Calculated properties

MoV3Ta2 (R-3m, No. 166); RPA@r2SCAN; enthalpy of mixing ΔH_mix from the Fd-3m end members TaV2 and TaMo2 -91.55 meV atom⁻¹